hybrid DFT (HSE06) predicts that Sc3Ag2 [I4/mmm] has a calculated VBM–CBM gap of 0.00 eV.
WC gives CuAl6 [I4/mmm, #139] (-2.25% biaxial strain parallel to (001), zero out-of-plane strain) a calculated VBM–CBM gap of 0.00 eV.
DD-r2SCANH gives GaAl3P2Sb2 [Cm, #8] (biaxial ε∥ = +1%, (001) plane) a calculated VBM–CBM gap of 1.08 eV.
non-SCC DFTB+LJ (tight binding) gives C18H12N2O2 [C2] a calculated VBM–CBM gap of 3.51 eV.
DFT-LDA predicts that ZnIrBr6 [P3, #143] has a calculated VBM–CBM gap of 0.00 eV.
hybrid DFT (HSE06) gives NiB4 [R-3m, #166] (biaxial ε∥ = -0.8%, (0001) plane) a calculated VBM–CBM gap of 0.00 eV.
hybrid DFT (HSE06) gives YFe2Al2 [I4/mmm] (spins ferromagnetic) (remark: doubtful: the cell isn't fully relaxed) a calculated VBM–CBM gap of 0.00 eV.
hybrid DFT (HSE06) predicts that In2Al6As6BiSb [Cm, #8] (shear strain of +4.5% between the [100] and [010] directions) has a calculated VBM–CBM gap of 0.71 eV.